Computed values

Crystal  Symmetry  System  Method  Remark  Defect formation energy [eV]
SrCa3Zn2  P4mm  neutral Ca vacancy (13-fold site), 24-atom cell, from the pure elements  PBEsol+D3(BJ)  doubtful: it includes the strain energy of another functional's geometry  1.9